DFT results

| formula | functional | remark | result |
|---|---|---|---|
| Σ59 (3 3 10)[1-10] symmetric tilt grain boundary in bcc Mo | r2SCAN | - | r_void,max (void center to nearest nucleus) 2.23 Å |
| asymmetric 48.2° grain boundary (5 -7 1)/(-1 -1 1) (Σ15) in fcc Cu | r2SCAN | - | circumradius of the largest empty Delaunay sphere through the nuclei 1.96 Å |
| Σ13 (111) twist grain boundary in fcc Ir | r2SCAN | - | r_void,max (void center to nearest nucleus) 2.00 Å |
| asymmetric 22.6° grain boundary (13 -11 3)/(7 13 -9) (Σ13) in fluorite CoSi2 | r2SCAN | - | circumradius of the largest empty Delaunay sphere through the nuclei 2.30 Å |
| the Σ57 (871)[-111] symmetric tilt grain boundary in fcc Al | r2SCAN | may depend on the cell's size | r_void,max (void center to nearest nucleus) 2.17 Å |
| (102) twin plane in monoclinic HfO2 | r2SCAN | - | r_void,max (void center to nearest nucleus) 2.11 Å |
| Σ19 [1-10](331) symmetric tilt boundary in face-centred cubic Au | r2SCAN | - | r_void,max (void center to nearest nucleus) 2.28 Å |
| Σ41 (443)[1-10] symmetric tilt grain boundary in CsCl-type RhAl | r2SCAN | a lower structure may exist | r_void,max (void center to nearest nucleus) 2.16 Å |
| the (10-15) twin boundary in WC-type WC | r2SCAN | a lower structure may exist | r_void,max (void center to nearest nucleus) 2.56 Å |
| (50-52) TB in WC-type MoP | r2SCAN | a lower structure may exist; may depend on the cell's size | r_void,max (void center to nearest nucleus) 2.28 Å |
| asymmetric 44.4° grain boundary (1 -11 5)/(-1 -1 1) (Σ21) in L12 Al3Sc | r2SCAN | - | circumradius of the largest empty Delaunay sphere through the nuclei 2.34 Å |
| the (41-54) twin boundary in hcp Ru | r2SCAN | - | r_void,max (void center to nearest nucleus) 2.13 Å |
| the (-201) twin boundary in monoclinic ZrO2 | r2SCAN | - | r_void,max (void center to nearest nucleus) 2.25 Å |
| the Σ7 (41-50) twin boundary in WC-type TaN | r2SCAN | a lower structure may exist | r_void,max (void center to nearest nucleus) 2.15 Å |
| non-symmetric (9 2 -1)/(-4 3 -19) boundary between C11b MoSi2 crystallites misoriented by 88° | r2SCAN | - | circumradius of the largest empty Delaunay sphere through the nuclei 2.30 Å |
| fcc rhodium bicrystal with a Σ5 (210) symmetric tilt boundary, common axis [001] | r2SCAN | - | r_void,max (void center to nearest nucleus) 2.20 Å |